crystal; symmetry; system; theory; remark; solute–vacancy binding energy (positive = attractive) [eV]
TiTaN2; I4_1/amd; zinc diffusion via vacancies, ordered alloy, substitutional on the N site, paired with a N vacancy; optB86b-vdW on r2SCAN geometries; not checked against measurements; 0.66
ZrN; Fm-3m; iron diffusion via vacancies, substitutional on the Zr site, paired with V_Zr; optB86b-vdW on r2SCAN geometries; not checked against measurements; 0.05
ZrSi2; Cmcm; Re migration by the vacancy mechanism, on Zr's site, paired with a vacancy of Zr, axes c < a < b; optB86b-vdW on r2SCAN geometries; not checked against measurements; 0.38
Mo3Si; Pm-3n; gallium diffusion via vacancies, substitutional on the Mo site, paired with V_Mo; optB86b-vdW on r2SCAN geometries; not checked against measurements; 0.69